Computed values

When InRhTaLi (F-43m, no. 216) is calculated with r²SCAN, the density is 10.80 g/cm³, the energy above the lowest-energy combination of other phases is 50 meV atom⁻¹ and the cohesive energy per atom is 4.75 eV per atom.
When CuFe2O4 (R3m) is calculated with r2SCAN+U, the density is 5.37 g/cm³, the energy above the lowest-energy combination of other phases is 68 meV atom⁻¹ and the electronic density of states at the Fermi level N(E_F) is 0.07 per eV per atom. In the lab, CuFe2O4 (tetragonal spinel, I41/amd) shows a density of 5.35 g/cm³ (slow cooled).
We ran r²SCAN on RuCaGe (Pnma, no. 62) and found that its density is 6.30 g/cm³, its cohesive energy per atom is 4.57 eV per atom and its electronic density of states at the Fermi level N(E_F) is 0.524 per eV per atom.
We ran GGA-PBE on AlCuF6 (R32, no. 155) and found that its density is 3.85 g/cm³, its energy above the lowest-energy combination of other phases is 50 meV atom⁻¹ and its cohesive energy per atom is 4.13 eV per atom.
When CuNa3F4 (R3m, no. 160) is calculated with r2SCAN+rVV10, the density is 3.49 g/cm³ and the cohesive energy per atom is 3.89 eV per atom.
When HfGaAl (Imma) is calculated with r²SCAN, the density is 9.11 g/cm³, the cohesive energy per atom is 4.75 eV per atom and the electronic density of states at the Fermi level N(E_F) is 0.21 per eV per atom.
We ran r2SCAN+rVV10 on K3As7 (P1, no. 1) and found that its density is 3.27 g/cm³, its energy above the lowest-energy combination of other phases is 54 meV atom⁻¹ and its cohesive energy per atom is 2.81 eV per atom.
We ran r2SCAN+rVV10 on NaSc2I6 (P3) and found that its density is 4.39 g/cm³, its energy above the lowest-energy combination of other phases is -22 meV atom⁻¹ and its cohesive energy per atom is 3.45 eV per atom.
When Y3O4Cl (Cmcm, no. 63) is calculated with r²SCAN, the density is 4.48 g/cm³, the energy above the lowest-energy combination of other phases is 13 meV atom⁻¹ and the cohesive energy per atom is 6.83 eV per atom.
We ran r²SCAN on OsWSi (Cmcm, no. 63) and found that its density is 15.94 g/cm³, its energy above the lowest-energy combination of other phases is 255 meV atom⁻¹, its cohesive energy per atom is 6.92 eV per atom and its electronic density of states at the Fermi level N(E_F) is 0.72 per eV per atom.
When YbP2O4Cl (Imma, no. 74) is calculated with r²SCAN, the density is 2.97 g/cm³, the energy above the lowest-energy combination of other phases is 221 meV atom⁻¹, the cohesive energy per atom is 4.91 eV per atom and the electronic density of states at the Fermi level N(E_F) is 0.38 per eV per atom.
When γ-UNa2F6 is calculated with r2SCAN+U, the density is 5.30 g/cm³ and the energy above the lowest-energy combination of other phases is 12 meV atom⁻¹. In experiments on UNa2F6 (Immm), the density is 5.06 g/cm³ (γ, orthorhombic, X-ray diffraction).